Crystal & Symmetry & Method & Remark & Theoretical band gap [eV] \\
\hline
Dy3GaO6 & No. 36 & GW (G0W0 from r2SCAN) & 4f levels left out & 5.9 \\